Calculated properties

Q: What does r²SCAN molecular dynamics give for the recoil ejection of C from the surface of diamond(111), with one H on each top C atom (kick along the outward normal to C, 4 C-C bonds to the surface, 1.59 Å below the highest atom, 0.88 nm² cell at 0 K) (remark: not checked against measurements)?
A: The est. post-escape outward K.E. of C (recoil energy 25.55 eV) is 0.47 eV and the est. post-escape outward K.E. of C (recoil energy 26.96 eV) is 2.08 eV.